Task: estimate the PBEsol result for the band of the umbrella of CH3 bonded to Si (3 modes per cell) at the reacting site before the step O-SiMe3* + HfCl4 → O-HfCl3* + SiMe3Cl (earlier: SiMe3(NMe2) binds at O-H and loses NMe2 as HNMe2) on α-cristobalite SiO2(101) with 4.9 single silanols per nm² (1.6 nm² cell) (remark: not checked against measurements).
Answer: infrared intensity per cell for polarization perpendicular to the surface 20 km/mol

Task: estimate the PBEsol result for the band of the umbrella of CH3 bonded to Si (3 modes per cell) at the reacting site after the step O-H* + SiMe3(NMe2) → O-SiMe3* + HNMe2 on Si(111)–OH at 100% coverage of the Si atop sites (cell area 1.2 nm²) (remark: not checked against measurements; an idealized termination; the product may have lower forms; rough, from few k-points).
Answer: integrated IR absorption intensity per cell, summed over both in-plane polarisations 85 km/mol

Task: estimate the r²SCAN+rVV10 result for the band of the bend of OH bonded to two Zn (mixed with the bend of OH bonded to Ga; the higher in wavenumber of 2 such; one mode per cell) at the reacting site after the step O-HfCl3* + H2O → O-HfCl2(OH)* + HCl (earlier: HfCl4 binds at O-H and loses Cl as HCl) on amorphous InGaZnO4 with 6.9 OH/nm² (cell area 1.2 nm²) (remark: not checked against measurements; one small patch, and a learned potential made the glass; other bonds also changed, which the equation doesn't show; the product may have lower forms).
Answer: infrared intensity per cell for polarization perpendicular to the surface 0.0 km/mol

Task: estimate the r²SCAN+rVV10 result for the band of the symmetric Ga-C stretch of CH3 bonded to Ga (one mode per cell) at the reacting site after the step GaMe3 → GaMe2* + Me* on bare Ir(111) (1.0 nm² cell) (remark: not checked against measurements; the product may have lower forms).
Answer: infrared intensity per cell for polarization perpendicular to the surface 2.9 km/mol

Q: What does rev-vdW-DF2 give for the band of the Ga-N stretch of NH2 bonded to Ga (2 modes per cell) at the reacting site before the step N-H* + SiMe3(NMe2) → N-SiMe3* + HNMe2 on GaN(10-10), with one NH2 on each top Ga and one H on each top N (1.0 nm² cell) (remark: not checked against measurements)?
A: The infrared intensity per cell for polarization perpendicular to the surface is 26 km/mol.

Q: What does r²SCAN+rVV10 give for the band of the rock of CH3 bonded to Al and Rh (the lower in wavenumber of 2 such; one mode per cell) at the reacting site before the step Cl* + AlMe2* → AlMe2Cl (earlier: AlMe2Cl monomer dissociates at its bond to Cl) on bare Rh(111) surface (cell area 1.0 nm²) (remark: not checked against measurements)?
A: The infrared intensity per cell for polarization perpendicular to the surface is 0.9 km/mol.

Q: What does r²SCAN+rVV10 give for the band of the symmetric C-H stretch of CH3 bonded to Si (one mode per cell) at the reacting site after the step SiMe3(NMe2) → SiMe3* + NMe2* on bare (0001) surface of β-Si3N4 (cell area 1.5 nm²) (remark: not checked against measurements; the product may have lower forms)?
A: The infrared intensity per cell for polarization perpendicular to the surface is 3.2 km/mol.

Q: What does rev-vdW-DF2 give for the band of the C-H stretch of CH3 bonded to N (the 2nd highest in wavenumber of 4 such; 4 modes per cell) at the reacting site after the step Ti(NMe2)4 → Ti(NMe2)3* + NMe2* on bare Ru(0001) surface (cell area 1.0 nm²) (remark: not checked against measurements; the product may have lower forms)?
A: The infrared intensity per cell for polarization perpendicular to the surface is 40 km/mol.

Task: estimate the PBEsol result for the band of the bend of OH bonded to two Hf (the 4th highest in wavenumber of 5 such; one mode per cell) at the reacting site before the step O-H* + RuCp2 → O-Ru(C5H5)* + CpH on hydroxylated monoclinic HfO2(-111) slab carrying 2.3 bridging and 2.3 terminal OH groups per square nanometer (cell area 1.3 nm²) (remark: not checked against measurements; rough, from few k-points).
Answer: integrated IR absorption intensity per cell, summed over both in-plane polarisations 62 km/mol

Q: What does rev-vdW-DF2 give for the band of the O-H stretch of OH bonded to Al (one mode per cell) at the reacting site after the step O-H* + HfCl4 → O-HfCl3* + HCl on hydroxylated α-Al2O3(1-102) surface with 4.1 terminal and 4.1 bridging OH groups per nm² (cell area 1.2 nm²) (remark: not checked against measurements; the product may have lower forms)?
A: The infrared intensity per cell for polarization perpendicular to the surface is 13 km/mol.

Q: What does rev-vdW-DF2 give for the band of the C-C stretch of CH3 bonded to C (mixed with the C-C stretch of C bonded to three C and Ru; the lower in wavenumber of 2 such; one mode per cell) at the reacting site after the step Ru(dmbd)(CO)3 → Ru(dmbd)(CO)2* + CO* (dmbd = 2,3-dimethylbutadiene) on bare W(110) surface (cell area 1.1 nm²) (remark: not checked against measurements; the product may have lower forms)?
A: The infrared intensity per cell for polarization perpendicular to the surface is 1.2 km/mol.

Task: estimate the rev-vdW-DF2 result for the band of the rock of NH2 bonded to Al and N (mixed with the twist of NH2 bonded to Al and N; one mode per cell) at the reacting site after the step N2H4(g) → N2H3* + H* (at two bonded surface atoms (bare Al and bare N)) on clean AlN(10-10) (1.2 nm² cell) (remark: not checked against measurements; the product may have lower forms).
Answer: infrared intensity per cell for polarization perpendicular to the surface 0.1 km/mol

Task: estimate the r²SCAN+rVV10 result for the band of the scissor of CH2 bonded to C and two Mo (one mode per cell) at the reacting site after the step Et* → CH2=CH2* + H* (earlier: Et is adsorbed alone) on bare Mo(110) surface (cell area 1.1 nm²) (remark: not checked against measurements; the product may have lower forms).
Answer: infrared intensity per cell for polarization perpendicular to the surface 2.1 km/mol

Task: estimate the r²SCAN+rVV10 result for the band of the umbrella of CH3 bonded to N (mixed with the antisymmetric deformation of CH3 bonded to Si; 2 modes per cell) at the reacting site after the step SiMe3(NMe2) → SiMe3* + NMe2* on bare Cu(100) (1.0 nm² cell) (remark: not checked against measurements; the product may have lower forms).
Answer: infrared intensity per cell for polarization perpendicular to the surface 0.1 km/mol

Task: estimate the r²SCAN+rVV10 result for the band of the antisymmetric C-H stretch of CH3 bonded to N (the 3rd highest in wavenumber of 3 such; 6 modes per cell) at the reacting site after the step Si-H* + Hf(NMe2)4 → Si-Hf(NMe2)3* + HNMe2 on H-terminated 4H-SiC(0001) (one H per surface Si atom) (cell area 1.0 nm²) (remark: not checked against measurements; the product may have lower forms).
Answer: infrared intensity per cell for polarization perpendicular to the surface 130 km/mol

Task: estimate the PBEsol result for the band of the Hf-Cl stretch of Cl bonded to Hf (one mode per cell) at the reacting site after the step HfCl4 → HfCl3* + Cl* on bare (010) surface of β-Ga2O3 (cell area 1.4 nm²) (remark: not checked against measurements; other bonds also changed, which the equation doesn't show; the product may have lower forms).
Answer: infrared intensity per cell for polarization perpendicular to the surface 14 km/mol